We ran r²SCAN molecular dynamics on one impact of a neutral 35 eV Ar atom on GaN(0001) with three Cl for every four top Ga atoms (target at 0 K, bombarded at normal incidence, line of incidence 1.42 Å from Cl (1.8 Å above the surface) and 0.16 Å from Ga (0.1 Å deep), depth zero at the highest host atom, negative on the vacuum side) (remark: the total energy wasn't well conserved; one trajectory, not a mean) and found that its kinetic energy of the slab (at 215 fs) is 12.64 eV and its kinetic energy of the slab (at 340.9 fs) is 8.24 eV.

We ran r²SCAN molecular dynamics on one impact of a neutral 5 eV F atom on bare W(110) surface (perpendicular impact on a slab at 0 K, lateral offsets of 0.87 Å from an uppermost W and 0.84 Å from W lying 2.1 Å below the top, depth positive below the highest host atom) (remark: one trajectory, not a mean) and found that its kinetic energy of the slab (at 1.1 fs) is 0.00 eV, its kinetic energy of the slab (at 8.3 fs) is 0.01 eV, its kinetic energy of the slab (at 15 fs) is 0.03 eV, its kinetic energy of the slab (at 22.4 fs) is 0.25 eV, its kinetic energy of the slab (at 23.7 fs) is 0.52 eV and its kinetic energy of the slab (at 32 fs) is 1.64 eV.

We ran r²SCAN molecular dynamics on one impact of a neutral 50 eV Ar atom on amorphous SiO2 bearing 2.1 trimethylsiloxy (OSiMe3) groups and 2.1 OH groups per nm² (target at 0 K, bombarded at normal incidence, line of incidence 1.65 Å from H (1.5 Å above the surface) and 0.92 Å from O (1.2 Å deep), depth zero at the highest host atom, negative on the vacuum side) (remark: the total energy wasn't well conserved; one trajectory, not a mean; a learned potential made the glass) and found that its kinetic energy of the slab (at 434.7 fs) is 14.08 eV.

We ran r²SCAN molecular dynamics on one impact of a neutral 50 eV Ar atom on clean Si0.5Ge0.5(100)-p(2×2) surface with buckled dimers (55° from the surface normal, b = 1.65 Å from Ge (at the top) and b = 1.99 Å from Ge (1.5 Å below top), T_slab = 0 K, depth below the uppermost host atom, negative above) (remark: one trajectory, not a mean) and found that its kinetic energy of the slab (at 121.2 fs) is 6.48 eV, its kinetic energy of the slab (at 162.3 fs) is 4.94 eV and its kinetic energy of the slab (at 540.3 fs) is 3.45 eV.

When one impact of a neutral 50 eV Ar atom on HfO2(-111) (monoclinic, fluorinated, 18.3 F/nm²) (θ = 0°, impact point 0.1 Å from the topmost atom, F, trajectory 0.08 Å from F sitting 1.8 Å above the top and 0.69 Å from top-level Hf, T = 0 K, depth measured downward from the host's top atom, negative above it) is calculated with r²SCAN molecular dynamics (remark: one trajectory, not a mean), the kinetic energy of the slab (at 63.2 fs) is 32.36 eV, the kinetic energy of the slab (at 104.9 fs) is 9.32 eV, the kinetic energy of the slab (at 145.1 fs) is 9.09 eV, the kinetic energy of the slab (at 187.1 fs) is 7.84 eV, the kinetic energy of the slab (at 229.1 fs) is 7.73 eV and the kinetic energy of the slab (at 523.1 fs) is 4.19 eV.

We ran r²SCAN molecular dynamics on one impact of a neutral 35 eV Ar atom on p(2×2)-reconstructed clean Si(100) with buckled dimers (0° incidence, aimed 0.1 Å from the midpoint of the widest opening between the uppermost atoms, line of flight 2.00 Å from a Si atom lying 1.4 Å beneath the top and 0.10 Å from another Si atom lying 2.7 Å beneath the top, T_slab = 0 K, depths below the topmost host atom (negative above)) (remark: one trajectory, not a mean) and found that its kinetic energy of the slab (at 31.1 fs) is 7.49 eV, its kinetic energy of the slab (at 38.8 fs) is 22.61 eV, its kinetic energy of the slab (at 201.2 fs) is 4.40 eV, its kinetic energy of the slab (at 369.2 fs) is 4.35 eV, its kinetic energy of the slab (at 528.2 fs) is 3.14 eV and its kinetic energy of the slab (at 651.2 fs) is 2.22 eV.

We ran r²SCAN molecular dynamics on one impact of a neutral 25 eV H atom on bare Ru(0001) surface (perpendicular impact on a slab at 0 K, lateral offsets of 0.77 Å from an uppermost Ru and 1.30 Å from Ru lying 2.0 Å below the top, depth positive below the highest host atom) (remark: one trajectory, not a mean; leaves out the loss to the electrons, which may be larger) and found that its kinetic energy of the slab (at 0.1 fs) is 0.00 eV, its kinetic energy of the slab (at 1 fs) is 0.00 eV, its kinetic energy of the slab (at 1.9 fs) is 0.00 eV, its kinetic energy of the slab (at 2.8 fs) is 0.00 eV, its kinetic energy of the slab (at 3.8 fs) is 0.11 eV and its kinetic energy of the slab (at 4.8 fs) is 0.19 eV.